Simulation summary

With LAK on r2SCAN geometries, we obtain for a Zn atom (bonded to 4 O at 1.92 to 2.00 Å) (the higher in coupling of 2 such) in amorphous ternary oxide containing indium and zinc in a mole ratio of 1 to 5 (quenched, defect-free, sample ID 5) (remark: such values missed their lab check; a learned potential made the glass) a nuclear quadrupole coupling constant C_Q of ⁶⁷Zn of 12.5 MHz.

With r²SCAN, we obtain for a Zn atom (bonded to 5 O; 2.45 Å from the defect) at interstitial H (charge +1; as a hydroxyl; nearest metals Zn at 2.5 Å, Zn at 2.6 Å, Zn at 2.6 Å, Zn at 2.7 Å and Zn at 2.9 Å) in amorphous ternary oxide containing indium and zinc in a mole ratio of 1 to 2 (remark: such values missed their lab check; a learned potential made the glass) a nuclear quadrupole coupling constant C_Q of ⁶⁷Zn of -23.3 MHz and an electric field gradient asymmetry parameter of 0.76.

Calculations on a Zn atom (bonded to 4 O; 2.85 Å from the defect) at an O vacancy holding one H (charge +1; as H on metal; the missing O was bonded to 2 Ga and 1 Zn; nearest metals Ga at 1.8 Å, Ga at 1.9 Å, Zn at 2.6 Å, Zn at 2.9 Å and Ga at 3.3 Å) in amorphous Ga-Zn oxide (Ga:Zn = 1:1) with r²SCAN (remark: such values missed their lab check; a learned potential made the glass) yield a nuclear quadrupole coupling constant C_Q of ⁶⁷Zn of 10.9 MHz and an electric field gradient asymmetry parameter of 0.87.

With HSE06 on r2SCAN geometries, we obtain for a Zn atom (bonded to 4 O; 3.65 Å from the defect) at an O vacancy holding one H (charge -1; as H on metal; the missing O was bonded to 4 Zn; nearest metals Zn at 1.6 Å, Zn at 1.8 Å, Zn at 2.1 Å, Zn at 2.3 Å and Zn at 3.1 Å) in amorphous ternary oxide containing gallium and zinc in a mole ratio of 1 to 5 (remark: such values missed their lab check; a learned potential made the glass; it may ionize in a larger cell; metals trap two of the electrons, and in HSE06 such forms are almost never as stable as charge +1) a nuclear quadrupole coupling constant C_Q of ⁶⁷Zn of 13.9 MHz.

Calculations on a Zn atom (bonded to 4 O at 1.93 to 1.97 Å) in a-InGaZnO (In:Ga:Zn = 2:1:3) (quenched, defect-free, sample ID 5) with r2SCAN with semicore states (remark: such values missed their lab check; a learned potential made the glass; the sign means little, as η is near 1) yield a nuclear quadrupole coupling constant C_Q of ⁶⁷Zn of -12.7 MHz.

Calculations on a Zn atom (bonded to 4 O; 3.74 Å from the defect) at an O vacancy holding one H (charge -1; as H on metal; the missing O was bonded to 1 Ga and 2 Zn; nearest metals Ga at 1.8 Å, Zn at 1.9 Å, Zn at 2.5 Å, Ga at 2.9 Å and Zn at 3.4 Å) in a-InGaZnO (In:Ga:Zn = 1:3:6) with LAK on r2SCAN geometries (remark: such values missed their lab check; a learned potential made the glass; it may ionize in a larger cell; metals trap two of the electrons, and in HSE06 such forms are almost never as stable as charge +1) yield a nuclear quadrupole coupling constant C_Q of ⁶⁷Zn of -25.8 MHz.

With HSE06 on r2SCAN geometries, we obtain for a Zn atom (bonded to 5 O; 3.88 Å from the defect) at an O vacancy with one H 2.8 Å away (charge -1; as H on metal; the missing O was bonded to 3 Ga; the metals nearest to the vacant site are Ga at 1.5 Å, Ga at 1.6 Å, Ga at 2.5 Å, Zn at 3.3 Å and Zn at 3.7 Å) in amorphous ternary oxide containing gallium and zinc in a mole ratio of 1 to 2 (remark: such values missed their lab check; a learned potential made the glass; metals trap two of the electrons, and in HSE06 such forms are almost never as stable as charge +1) a nuclear quadrupole coupling constant C_Q of ⁶⁷Zn of 33.7 MHz.